When Ni2Ru [P2/m] is calculated with PBEsol, the mean distance d<sub>avg</sub> of the 12 nearest atoms from the Ru site is 2.535 Å.
When KCaPO<sub>4</sub> [P2<sub>1</sub>/c] is calculated with PBEsol, the calculated bandgap is 4.35 eV.